First-principles data

Calculations on an O atom (neighbours Ga at 1.82 Å (which has 3 O), Ga at 1.83 Å (4 O), Zn at 1.96 Å (4 O); 3.1 Å from the defect) at an O vacancy (charge +1; the missing O was bonded to 2 Ga and 1 Zn; nearest metals Ga at 1.9 Å, Ga at 1.9 Å, Ga at 3.5 Å, Ga at 3.6 Å and Zn at 3.6 Å) in amorphous oxide of Ga and Zn in the atomic ratio 1:1 with r2SCAN (remark: a learned potential made the glass; the structure isn't a minimum in HSE06; this form is never the stable one in HSE06) yield a s-channel spin population in the atom's projector augmented-wave sphere of 0.004 electrons and a p-orbital spin population in the atom's PAW sphere of 0.053 electrons. With HSE06 on r²SCAN+rVV10 geometries, we obtain for antipolar o-Hf0.5Zr0.5O2 (Pbca) with Si substituted at 6.25% of the cation sites (film constrained in plane to the (001) net of the polar phase, biaxially strained by -2%, own lowest-energy orientation, alloy modeled by one Hf15Zr15Si2O64 SQS) (remark: not checked against measurements) a calculated band gap (counting any defect levels) of 5.30 eV.